DFT results

Formula, Space group, Case, Functional, Remark, Result
Li5Cl4F, R-3m, -, HSE06 hybrid DFT, -, computed band gap 7.01 eV
tetragonal HgBeS2, "P-4m2, no. 115", -, r2SCAN meta-GGA, doubtful: the cell and its end members may not have kept one structure, energy relative to the composition-weighted average of BeS and HgS in their F-43m forms 85.58 meV atom⁻¹
rhombohedral PdBaH2, "R-3m, no. 166", -, vdW-DF-cx, -, Debye temperature (elastic) 159.3 K
CaZn2Al, R-3m, -, r²SCAN+D3(BJ), -, average DOS within approximately ±0.2 eV of the Fermi level 0.398 states/eV per atom; avg. Fermi velocity vF 7.557 10⁵ m/s
Si2S3O, C2, "+3% biaxial strain in the (010) plane, other dimensions held", DFT (PBEsol), -, lowest optical phonon frequency at Γ (imaginary shown as negative) 92.75 1/cm
CsRbS, P42/mmc, -, GAM, without LO-TO splitting, top zone-centre optical mode 165 1/cm
AlTi3N2 MAX phase, -, -, DFT (PBEsol), -, incompressibility 190 GPa
trigonal Ba2H3Br, "P-3m1, no. 164", +1.5% [11-20]/[1-100] shear strain, GW (G₀W₀@PBE), -, computed direct band gap 3.841 eV
cubic RuV3, "Pm-3n, no. 223", -, r2SCAN meta-GGA, -, average DOS within approximately ±0.2 eV of the Fermi level 0.774 states/eV per atom; Voigt–Reuss–Hill shear modulus 90.72 GPa; E_VRH 241.7 GPa; c11 422.7 GPa; c12 148.7 GPa; c44 68.45 GPa
La2InGa3Al4, Amm2, -1.6% uniaxial strain along [001], DFT (PBEsol), without LO-TO splitting, top zone-centre optical mode 296 1/cm
rhombohedral Al3Ga4N7, "R3m, no. 160", at the lattice parameters of Sc4Al3N7, PET-OMat-S (machine-learned potential), -, lowest optical phonon frequency at Γ (imaginary shown as negative) 53.80 1/cm
trigonal PtSn2S4Se2, "P3m1, no. 156", -, PET-OMat-S+D3(BJ) (machine-learned potential), -, volume per atom 21.6 Å3/atom